Q: What does LDA give for parallel bilayer GaS sliding from the AbbA BccB to the AbbA CaaC configuration (under +4% biaxial strain, stacking listed bottom to top, anions in uppercase) (remark: not checked against measurements)?
A: The lattice const. (fixed to the 1L value at this strain) is 3.674 angstrom, the change in the electrostatic potential offset (upper vacuum plateau minus lower) is 10.8 mV, the magnitude of ΔP_2D/2 on switching (out-of-plane dipole per unit area) is 0.048 pC/m, the sliding energy barrier is 18.07 meV per unit cell, the sliding energy barrier per unit area is 1.546 meV Å⁻² and the τ_max for interlayer sliding is 376 MPa.

Q: What does r2SCAN+rVV10 give for an α-In2Se3-type monolayer of AlInTe3 (Te-Al-Te-In-Te from the bottom) (polar start, lower cation fourfold and upper cation sixfold coordinated, relaxed) (remark: another form is lower than the polar one)?
A: The lattice constant is 4.229 angstrom.

Q: What does r2SCAN+rVV10 give for a parallel bilayer of MgCl2 on GaS sliding from AbbA BcA to AbbA CaB stacking (sites lettered from the bottom, anions in capitals, strained to a common lattice) (remark: not checked against measurements)?
A: The lattice constant is 3.588 angstrom, the GaS layer biaxial strain is 0.32 %, the MgCl2 layer biaxial strain is -0.69 %, the change in the electrostatic potential offset (upper vacuum plateau minus lower) is -7.7 mV, the magnitude of ΔP_2D/2 on switching (out-of-plane dipole per unit area) is 0.034 pC/m and the interlayer binding energy (in AbbA BcA stacking) is 12.76 meV/Å².

Q: What does optB86b-vdW give for AbbA BccB → AbbA CaaC sliding of GaSe-type Ga2SSe (S-Ga-Ga-Se from the bottom) on GaSe-type Ga2SSe (Se-Ga-Ga-S from the bottom) (stacking notation starts at the bottom, capitals mark anions) (remark: not checked against measurements)?
A: The fixed lattice constant (a = a_monolayer) is 3.684 angstrom, the change in the electrostatic potential offset (upper vacuum plateau minus lower) is 16.9 mV, the magnitude of ΔP_2D/2 on switching (out-of-plane dipole per unit area) is 0.075 pC/m, the monolayer 2D elastic constant C11 is 79.4 N/m and the monolayer 2D elastic constant C12 is 18.2 N/m.